Calculated properties

With one-shot HSE06 on r²SCAN+rVV10 orbitals and geometries, we obtain for a freestanding Hf0.5Zr0.5O2 membrane with (101) faces and 8 cation layers, derived from the polar oIII polymorph (Pca2_1) (polar axis c, Hf and Zr in alternate planes, with 1 × (F⁻ added on the positive face and H⁺ added on the negative face) per 37 Å² cell) (remark: not checked against measurements; sensitive to the arrangement of H; the k-mesh can miss a band edge) an electron affinity (EA) based on the bulk conduction band edge, on the face with positive polarisation charge of 2.01 eV and an electron affinity E_vac − EC (bulk EC, surface with negative bound polarization charge) of 1.17 eV.

With HSE06 on r²SCAN+rVV10 geometries, we obtain for a T-phase (P42/nmc) ZrO2 (112) film with 8 layers of metal ions and vacuum on both sides (indexed on a 3.6 × 3.6 × 5.2 Å cell, with 3 × (O replaced by NH) on each face per 37 Å² cell) (remark: not checked against measurements; sensitive to the arrangement of H; the k-mesh can miss a band edge) an electron affinity measured from the bulk EC to the mean of the two surface vacuum levels of 0.48 eV.